Simulation summary

At the optB88-vdW//r2SCAN+rVV10 level, the reaction [C4H9S]* + Hf(NO3)4 → NO3* + [C4H9S]Hf(NO3)3 at a full inhibitor layer of butanethiol (bound by BuSH + OH* → C4H9S* + H2O; 3.3 per nm²), less one molecule per cell, on amorphous HfO₂ with 6.7 OH/nm² (1.19 nm² surface unit cell) (remark: not checked against measurements; one patch of a glass that a learned potential made) shows a reaction energy from the separated reactants to the separated products of 0.98 eV.